Computed values

| compound | case | theory | remark | result |
|---|---|---|---|---|
| pristine W(110) | reaction MoCl5 → MoCl4* + Cl* at a full inhibitor layer of 1,3-diisopropylimidazol-2-ylidene (bound by IiPr → C9H15N2* + ½ H2; 1.3 per nm²), less one molecule per cell,, surface cell area 1.48 nm², p = 10 Pa | transition-state theory on rev-vdW-DF2//r2SCAN+rVV10 | not checked against measurements; from a constrained structure, not a true saddle; with estimated vibrations | log10 of the reverse rate constant in s⁻¹ (400 °C) 11.0; log10 of the reaction probability per collision (400 °C) 0.0 |
| pristine Ru(0001) | reaction HfCp(NMe2)3 → C11H22HfN3* + H* (by C-H scission; HfCp(NMe2)3 = (cyclopentadienyl)tris(dimethylamido)hafnium) at a full inhibitor layer of pyridine (bound by pyridine → pyridine*; 2.5 per nm²), surface cell area 1.57 nm², p = 10 Pa | transition-state theory on rev-vdW-DF2//r2SCAN+rVV10 | not checked against measurements; a product has no bond to the surface, and might desorb; an unconfirmed saddle; with estimated vibrations | log10 of the reverse rate constant in s⁻¹ (250 °C) 11.4 |
| clean TiN(100) | reaction RuO4 → RuO3* + O* at a full inhibitor layer of ethanol (bound by EtOH → C2H5O* + ½ H2; 6.7 per nm²), surface cell area 1.78 nm², p = 10 Pa | transition-state theory on r2SCAN+rVV10 | not checked against measurements; a higher saddle may lie on the way; a surface atom is drawn up, over an unknown barrier; from a constrained structure, not a true saddle; with estimated vibrations | log10 of the reverse rate constant in s⁻¹ (250 °C) 9.2; log10 of the reaction probability per collision (250 °C) 0.0 |
| bare Mo(110) | reaction Mo(CO)6 → Mo(CO)5* + CO* at a full inhibitor layer of 1,2,4-triazole (bound by triazole → C2H3N3*; 2.6 per nm²), 1.54 nm² cell, gas at 10 Pa | transition-state theory on optB88-vdW//r2SCAN+rVV10 | not checked against measurements; from a constrained structure, not a true saddle; other bonds change too; the inhibitors move aside, over an unknown barrier; the top may be a constrained point on the way into the layer; with estimated vibrations | log10 of the reverse rate constant in s⁻¹ (250 °C) 0.7 |
| amorphous HfO2 with 6.7 OH per nm² | reaction MoOF4 → MoOF3* + F*, 1.19 nm² cell, gas at 10 Pa | transition-state theory on HSE06-D3(BJ)//r2SCAN+rVV10 | r2SCAN+rVV10 missed its lab check on sticking probabilities; a higher saddle may lie on the way; one patch of a glass that a learned potential made; other bonds change too | log10 of the reverse rate constant in s⁻¹ (250 °C) 8.9 |
| amorphous Al₂O₃ surface bearing 7.2 OH groups per nm² | reaction O-H* + Ru(cymene)(chd) → O-Ru(cymene)(chd·H)* (Ru(cymene)(chd) = (1,3-cyclohexadiene)(p-cymene)ruthenium), surface cell area 1.11 nm², p = 10 Pa | transition-state theory on ωB97M-V//r2SCAN+rVV10 | r2SCAN+rVV10 missed its lab check on sticking probabilities; a lower path may exist; crowded by its periodic images; one patch of a glass that a learned potential made; the saddle may be that of another motion; the slab has a lower form | log10 of the reverse rate constant in s⁻¹ (250 °C) 10.9 |